1. clean NiAl(110), C atom (in C6H18N3Si; bonded to 3 H and N; one of 6 alike) of reacted SiH(NMe2)3 (split into C6H18N3Si (on Al and Ni) and H (on Ni)), at a coverage of 1.08/nm²: r2SCAN ΔSCF on r2SCAN+rVV10 geometries (remark: not checked against measurements; other products may be lower) initial-state part of the C 1s shift (relative to C bonded to 3 H and N in gaseous SiH(NMe2)3, after adding the adsorbate-free surface's work function) 1.67 eV
2. clean Si(001)-2×1, strained by +3.0% in its plane, reaction C (second layer) + Si (top layer) → C (top layer) + Si (second layer) (direct exchange between the top two layers; the two bonded atoms swap places directly, with no adatom or vacancy to help), 2.51 nm² cell: r2SCAN+rVV10 (remark: a bare dimer is flat rather than buckled in some state; a structure isn't fully relaxed; its electronic state is in doubt; on this stretched face a flat dimer may be lower; the path was followed in a higher electronic state; the surface rearranged as it relaxed) zero-point correction to the activation barrier (from an intermediate) -0.01 eV
3. reaction tmm* → CH2C(CH)CH2* + H* on Si-terminated tetragonal WSi2(112), tmm: trimethylenemethane: harmonic transition-state theory on RPBE//rev-vdW-DF2 log10 of the forward rate constant in s⁻¹ (200 °C) -1.2, log10 of the forward rate constant in s⁻¹ (300 °C) 1.2, log10 of the forward rate constant in s⁻¹ (400 °C) 3.0, log10 of the backward rate constant in s⁻¹ (300 °C, per site at unit coverages) 3.8
4. zincblende indium monoarsenide, As-site Br: HSE06 (remark: this method missed its lab check) highest stable charge 2 e, lowest stable charge 0.00 e
5. pristine ruthenium (0001) substrate, surface Ru atom (bonded to H and 9 Ru, and to C of the adsorbate; level with the adsorbate-free surface's top heavy atom) beside the adsorbed product of the step AlMe3 → AlMe2* + Me*, at a coverage of 0.99/nm²: r2SCAN on r2SCAN+rVV10 geometries (remark: the product may have lower forms) Bader charge of Ru (ground state) 0.04 e, Bader charge of Ru (with the core hole, counting its charge) -0.24 e
6. α-cobalt metal, Ru–vacancy complex (Ru_Co–V_Co), in the energetically most favorable arrangement on its migration route: PBEsol (remark: a rival form or path lies close; the same calculation in RPBE missed its lab check) relaxation volume -0.6 Å³
7. amorphous indium gallium zinc oxide with an atomic ratio of In:Ga:Zn = 1:3:6, O atom (bonded to 1 In, 1 Ga and 2 Zn; 3.47 Å from the defect) at interstitial H (charge -1; as a hydroxyl; nearest metals Zn at 2.5 Å, Zn at 2.6 Å, In at 2.7 Å, Ga at 3.0 Å and Zn at 3.0 Å): HSE06 on r2SCAN geometries (remark: such values missed their lab check; a learned potential made the glass; it may ionize in a larger cell; metals trap two of the electrons, and in HSE06 such forms are almost never as stable as charge +1; includes a lasting rearrangement of the glass) quadrupole coupling C_Q of ¹⁷O 4.01 MHz
8. gas-phase dissociative ionization e⁻ + SiCl(NMe2)2 → SiCl(NMe2)⁺ + NMe2 + 2 e⁻: r2SCAN-D4//ωB97X-D3(BJ) (remark: not checked against measurements) thermochemical threshold energy at 0 K 10.28 eV
9. gas-phase dissociative ionization e⁻ + LaH(OMe)2 → La(OMe)2 + H⁺ + 2 e⁻: ωB97M-V//ωB97X-D3(BJ) (remark: not checked against measurements) thermochemical threshold energy at 0 K 16.34 eV
10. a-Si3N4 with 4.3 NH2/nm² and 4.3 NH/nm², reaction N-H* + Ru(cymene)(chd) → N-Ru(cymene)(chd·H)* (Ru(cymene)(chd) = (1,3-cyclohexadiene)(p-cymene)ruthenium) at a full inhibitor layer of acetic acid (bound by AcOH + NH2* → C2H3O2* + NH3; 4.3 per nm²), 1.16 nm² surface unit cell, gas-phase pressure of 10 Pa: transition-state theory on r2SCAN+rVV10 (remark: not checked against measurements; a spectator ligand has slipped on or left its metal; its edge-sharing tetrahedra may be unusually reactive; one patch of a glass that a learned potential made; the slab has a lower form; with estimated vibrations) Arrhenius activation energy of the reaction from the adsorbed state (250 °C) 2.86 eV, log10 of the prefactor of the reaction from the adsorbed state in s⁻¹ (250 °C) 14.2, log10 of the rate constant of the reaction from the adsorbed state in s⁻¹ (250 °C) -13.3, log10 of the reverse rate constant in s⁻¹ (250 °C) 5.2, log10 of the forward rate per site in s⁻¹, ignoring the reverse reaction (250 °C) -20.0
11. Si4O5N2 on (001) silicon, Si dangling bond (backed by three Si, a centre of the Pb family) near the interface, 0.9 Å into the Si from interface 1, total charge 0, reaction: Si• + H2 → Si-H + H: r2SCAN+rVV10 (remark: one path at one site in one model; the released atom ends up bonded, not free; the same calculation in HSE06 missed its lab check) reverse barrier 0.30 eV
12. InGaZnO4 with an amorphous structure, Ga atom (neighbours O at 1.82, 1.86 and 1.87 Å; H at 1.60 Å; nearest metal Ga at 3.14 Å; 1.6 Å from the defect) at an O vacancy holding two H (charge 0; as two H on metals; the missing O was bonded to 1 In, 1 Ga and 1 Zn; nearest metals Ga at 1.8 Å, Zn at 2.2 Å, In at 2.3 Å, Zn at 2.8 Å and Ga at 3.6 Å): r2SCAN (remark: such values missed their lab check; a learned potential made the glass; includes a lasting rearrangement of the glass) quadrupole coupling C_Q of ⁷¹Ga -7.8 MHz, field-gradient asymmetry η 0.62
13. gas-phase dissociation BF3(NCMe) → BF3 + MeCN, NCMe: acetonitrile: CCSD(T)//ωB97X-D3(BJ) (remark: not checked against measurements) bond dissociation energy at 0 K 0.29 eV
14. clean (111) surface of copper, reaction Ru(dmbd)(CO)3 → Ru(dmbd)(CO)2* + CO* (Ru(dmbd)(CO)3 = tricarbonyl(2,3-dimethylbutadiene)ruthenium) at a full inhibitor layer of acetic acid (bound by AcOH → C2H3O2* + ½ H2; 6.7 per nm²), less one molecule per cell,, 1.48 nm² surface unit cell: r2SCAN+rVV10 (remark: a surface atom is drawn up, over an unknown barrier; an unconfirmed saddle) reacting Ru-C distance at the transition state 2.65 Å, reacting Ru-Cu distance at the transition state 3.49 Å, reacting C-Cu distance at the transition state 1.77 Å
15. wurtzite GaN (space group P63mc), As on N's site next to P on N's site, charge +2, C1 symmetry, local vibrational mode: the 2nd highest of 2, in a phonon gap: HSE06 at r2SCAN's lattice (remark: its lab check passed, but had no case like this) harmonic wavenumber 447 cm-1
16. wurtzite AlN (space group P63mc), Sb on N's site, in its lowest form at each charge: HSE06 (remark: not checked against measurements) lowest principal value of the elastic dipole (positive if it expands the crystal) (charge +2, Fermi level at the valence band top) 20.3 eV, middle principal value of the elastic dipole (positive if it expands the crystal) (charge +2, Fermi level at the valence band top) 27.5 eV, highest principal value of the elastic dipole (positive if it expands the crystal) (charge +2, Fermi level at the valence band top) 34.9 eV
17. orthorhombic iridium(VI) fluoride: rev-vdW-DF2 (remark: open d shells are described poorly without a U; only collinear orders in a small cell were searched) net magnetic moment per formula unit 0.00 μB, largest atomic moment 1.62 μB
18. amorphous Al2O3 with 7.2 OH per nm², H2 adsorbed on a full inhibitor layer of (diethylamino)trimethylsilane (bound by SiMe3(NEt2) + H* → SiC3H9* + C4H11N; 2.7 per nm²), 1.11 nm² cell, gas at 10 Pa: transition-state theory on r2SCAN+rVV10 (remark: this method missed its lab check on layers' densities and losses; one patch of a glass that a learned potential made; the slab has a lower form) log10 of the equilibrium fractional coverage by the intact molecule, ignoring reactions (250 °C) -8.0
19. product complex for the gas-phase ligand-exchange reaction NbF5 + Zn(C2H5)2 → Nb(C2H5)F4 + Zn(C2H5)F, total electron spin 0: ωB97X-D3(BJ) Zn-F distance (bond that the reaction forms) 2.05 Å, Zn-F Mayer bond order (bond that the reaction forms) 0.28
20. gas-phase dissociation GaMe2(OEt) → GaMe2 + OEt: B2GP-PLYP-D3(BJ)//ωB97X-D3(BJ) (remark: not checked against measurements; a structure keeps a stray imaginary mode) bond dissociation energy at 0 K 4.13 eV
21. zinc-blende ZnS(110), with one H2S for each top Zn, a third of them split into SH and H, reaction S-H* + MoO2Cl2 → S-MoO2Cl* + HCl (first ligand exchange), surface cell area 1.22 nm²: RPBE//r2SCAN+rVV10 (remark: not checked against measurements; the reference surface relaxed to a lower form) adsorption energy before reaction (negative if bound) 0.21 eV, reaction energy (from the separated reactants to the separated products) 0.30 eV, reaction energy (from the separated reactants to the separated products, at the best site found) 0.28 eV, reaction energy (from the separated reactants to the adsorbed products, before desorption) 0.46 eV, desorption energy of the gaseous product -0.17 eV
22. Si(100)-(2×1):H with one H per dimer atom, MoO2Cl2 adsorbed, 1.18 nm² surface unit cell: r2SCAN+rVV10 (remark: not checked against measurements; a lower, reacted state exists) molecular adsorption energy (negative if bound) -0.44 eV
23. clean (110) surface of tungsten, reaction MoCp2H2 → C10H11Mo* + H* (by C-H scission; MoCp2H2 = bis(cyclopentadienyl)dihydridomolybdenum) at a full inhibitor layer of (dimethylamino)trimethylsilane (bound by SiMe3(NMe2) → SiC5H14N* + ½ H2; 2.0 per nm²), 1.48 nm² surface unit cell: r2SCAN+rVV10 (remark: other bonds change too; the inhibitors move aside, over an unknown barrier) reacting C-H distance at the transition state 1.35 Å, reacting H-W distance at the transition state 3.64 Å, reacting C-W distance at the transition state 2.23 Å
24. Ir1 Mg3 (space group P63cm), DFT-r2SCAN optimised crystal structure: LAK + Boltzmann transport with a constant relaxation time (remark: the same calculation in r2SCAN missed its lab check on Hall coefficients for a constant mean free path; the mean Hall coefficient's sign depends on the scattering that is assumed) ordinary weak-field Hall coefficient at 295 K (negative if electron-like) (field along a) 0.406 ×10⁻¹⁰ m³/C, ordinary weak-field Hall coefficient at 295 K (negative if electron-like) (field along c) 3.93 ×10⁻¹⁰ m³/C, ordinary weak-field Hall coefficient at 295 K (negative if electron-like) (averaged over directions) 1.58 ×10⁻¹⁰ m³/C